Calculated properties

[r2SCAN+rVV10] CaO(100) with a TaSi2(0001) overlayer (remark: this method failed a lab check: work of separation): separation work = 1.05 J m⁻²
[r2SCAN+rVV10] rhombohedral GeTe(11-20) with a GeSb2Te4(0001) overlayer: separation work = 0.31 J m⁻², shortest distance across the interface = 3.32 Å, dipole-induced potential shift at the interface = -0.08 eV
[r2SCAN+rVV10] CaMg2As2(0001) with a trigonal La2O3(0001) overlayer: separation work = 0.92 J m⁻², shortest distance across the interface = 2.03 Å, dipole-induced potential shift at the interface = 0.05 eV
[r2SCAN+rVV10] rhombohedral MoS2(0001) with an InGaO3(0001) overlayer: separation work = 0.29 J m⁻², shortest distance across the interface = 3.11 Å, dipole-induced potential shift at the interface = 0.59 eV